With r2SCAN+rVV10, we obtain for the reaction Si-O + HCl → Si-Cl + H-O of one molecule with one Si-O bond in Si28B6P4O75 glass (a borophosphosilicate with Si, B and P in the atomic proportions 14:3:2) (in the transition-state structure for one 1.62 Å bond of the attacked SiO4 unit, selected for a low-energy TS, the leaving O bridging 2 Si at an angle of 137°) (remark: the glass is a bond-switching model; a higher saddle may lie on the way) a Bader charge of the attacked Si of 3.21 e, a Bader charge of the leaving O of -1.54 e, a Bader charge of the molecule's Cl of -0.72 e and a Bader charge of the transferred H of 0.66 e.

Calculations on the reaction Si-N + H2 → Si-H + H-N of one molecule with one Si-N bond in amorphous SiCN:H dielectric whose H atomic fraction is 21% (represented by Si46N32C26H28) (initial state with the molecule next to one typical site: 1.79 Å bond, target Si with 4 N neighbors, leaving N with 3 Si neighbors, angles to the bond 115° and 124°) with r2SCAN+rVV10 (remark: the glass is a bond-switching model) yield a Bader charge of the attacked Si of 3.02 e, a Bader charge of the leaving N of -2.29 e, a Bader charge of the molecule's attacking H of -0.03 e and a Bader charge of the transferred H of 0.00 e.

Calculations on the reaction Si-N + H2S → Si-SH + H-N of one molecule with one Si-N bond in amorphous SiOCN containing 11 atomic percent hydrogen (modeled as Si40O40N18C10H14) (at one 1.74 Å bond picked for a low transition state, with the attacked Si bonded to 1 O, 1 N and 2 C, and the leaving N to 1 H and 2 Si at angles of 113° and 121° to the bond, before the molecule comes) with r2SCAN+rVV10 (remark: the glass is a bond-switching model) yield a Bader charge of the attacked Si of 2.99 e and a Bader charge of the leaving N of -1.98 e.

Calculations on the reaction Si-O + NH3 → Si-NH2 + H-O of one molecule with one Si-O bond in glassy SiO_x at x = 1.5 (Si44O66 structural model) (pre-reaction complex, site: 1.63 Å Si–O bond selected for low product energy, Si coordinated by 4 O, leaving O by 2 Si, angle to the bond 153°) with r2SCAN+rVV10 (remark: the glass is a bond-switching model) yield a Bader charge of the attacked Si of 3.27 e, a Bader charge of the leaving O of -1.64 e, a Bader charge of the molecule's N of -1.20 e and a Bader charge of the transferred H of 0.41 e.

With r2SCAN+rVV10, we obtain for the reaction Si-O + H2S → Si-SH + H-O of one molecule with one Si-O bond in amorphous porous organosilicate (SiCOH) with a 2:3 molar ratio of methyl groups to silicon (Si27C18O45H54 structural model) (at one 1.63 Å bond picked for a low transition state, with the attacked Si bonded to 3 O and 1 C, and the leaving O to 2 Si at an angle of 144° to the bond, before the molecule comes) (remark: the glass is a bond-switching model) a Bader charge of the attacked Si of 3.16 e and a Bader charge of the leaving O of -1.65 e.